First-principles data

r²SCAN+rVV10 predicts that Au3CsTe3 in Pm-3n has a ρ of 8.14 g/cm^3, a decomposition energy ΔE_d (compound minus competing phases) of 56 meV per atom, an E_coh per atom of 3.12 eV per atom and a D(E_F) of 0.58 per eV per atom. r²SCAN predicts that HfTi5C3 in C2/m has a ρ of 6.11 g/cm^3, a decomposition energy ΔE_d (compound minus competing phases) of 55 meV per atom, an E_coh per atom of 6.55 eV per atom and a D(E_F) of 0.60 per eV per atom. In experiments on Ho2S3 (monoclinic, P21/m), the density is 5.92 g/cm³. r²SCAN+rVV10 gives Ho2S3 in R-3c a ρ of 5.75 g/cm^3 and a decomposition energy ΔE_d (compound minus competing phases) of 25 meV per atom. r²SCAN gives ordered Sn0.5Ge0.5O2 in I-4 a ρ of 3.76 g/cm^3, a decomposition energy ΔE_d (compound minus competing phases) of 260 meV per atom and an E_coh per atom of 4.67 eV per atom. r²SCAN+rVV10 predicts that AgBSe2 in I-42d has a ρ of 6.10 g/cm^3, a decomposition energy ΔE_d (compound minus competing phases) of 45 meV per atom and an E_coh per atom of 3.85 eV per atom. r²SCAN predicts that NbZrSi in Pnma has a ρ of 6.51 g/cm^3, a decomposition energy ΔE_d (compound minus competing phases) of -51 meV per atom, an E_coh per atom of 6.39 eV per atom and a D(E_F) of 0.56 per eV per atom. Experimentally, CoAs2 (P21/c) has a density of 7.2 g/cm³. r²SCAN+rVV10 predicts that monoclinic cobalt diarsenide has a ρ of 7.61 g/cm^3, a decomposition energy ΔE_d (compound minus competing phases) of -31 meV per atom and an E_coh per atom of 4.01 eV per atom. r²SCAN predicts that Au2Pt3 in R-3m has a ρ of 20.20 g/cm^3, a decomposition energy ΔE_d (compound minus competing phases) of 37 meV per atom, an E_coh per atom of 4.71 eV per atom and a D(E_F) of 1.03 per eV per atom. r²SCAN gives HfSc5N4 in C2/m a ρ of 5.46 g/cm^3, a decomposition energy ΔE_d (compound minus competing phases) of 55 meV per atom, an E_coh per atom of 6.27 eV per atom and a D(E_F) of 0.33 per eV per atom. r²SCAN predicts that lithium hexafluoroniobate (LiNbF6) in R-3 has a ρ of 3.34 g/cm^3, a decomposition energy ΔE_d (compound minus competing phases) of -84 meV per atom and an E_coh per atom of 5.04 eV per atom. When SnMnLi2Se4 (orthorhombic) is measured, the density is 4.126 g/cm³ (calculated from X-ray cell). r²SCAN gives SnMnLi2Se4 in Pc a ρ of 4.07 g/cm^3, a decomposition energy ΔE_d (compound minus competing phases) of -8 meV per atom and an E_coh per atom of 3.44 eV per atom. r²SCAN+U+rVV10 gives scheelite-type europium(II) molybdate a ρ of 6.42 g/cm^3, a decomposition energy ΔE_d (compound minus competing phases) of -52 meV per atom and a D(E_F) of 0.58 per eV per atom. r²SCAN+U gives Mg2VO3 in C2/m a ρ of 4.28 g/cm^3 and a decomposition energy ΔE_d (compound minus competing phases) of 0 meV per atom. When ThSi2 (P6/mmm) is measured, the density is 7.828 g/cm³ (hexagonal, X-ray). r²SCAN predicts that AlB2-type thorium disilicide has a ρ of 7.81 g/cm^3, a decomposition energy ΔE_d (compound minus competing phases) of -30 meV per atom, an E_coh per atom of 5.72 eV per atom and a D(E_F) of 0.43 per eV per atom. Measurements on CuKO (KAgO type, I-4m2) find a density of 3.27 g/cm³ (directly measured density). r²SCAN gives CuKO in I4/mmm a ρ of 3.37 g/cm^3, a decomposition energy ΔE_d (compound minus competing phases) of -60 meV per atom and an E_coh per atom of 3.61 eV per atom. r²SCAN predicts that CaLaAlO4 in I4mm has a ρ of 5.30 g/cm^3 and an E_coh per atom of 6.47 eV per atom.